Computed values

Calculations on the reaction MoCp2* + O* → Mo(Cp)* + cyclo[CH(O)CHCHCHCH]* on Mo(111) with RPBE//rev-vdW-DF2 (remark: only an estimate, as no saddle converged) yield an activation barrier from the separately adsorbed reactants of 2.22 eV.
With rev-vdW-DF2, we obtain for the reaction Ru(tmm)(CO)3* + O* → Ru(tmm)(CO)2* + CO2* on Ru(10-15) (tmm: trimethylenemethane) (remark: this method missed its lab check; the path may rise further; only an estimate, as no saddle converged) an activation barrier from the separately adsorbed reactants of 1.15 eV.
Calculations on the reaction CH2C(O)CCHCHC* + O* → CHC(O)CCHCHC* + OH* on Rh(211) with optB88-vdW//rev-vdW-DF2 (remark: the same calculation in rev-vdW-DF2 missed its lab check) yield an activation barrier from the separately adsorbed reactants of 1.40 eV.
With optB88-vdW//rev-vdW-DF2, we obtain for the reaction cyclo[CH(O)CHCHCHCHCH]* + O* → cyclo[CCHCH(O)CHCHCH]* + OH* on Ir(211) (remark: the same calculation in rev-vdW-DF2 missed its lab check) an activation barrier from the separately adsorbed reactants of 1.59 eV.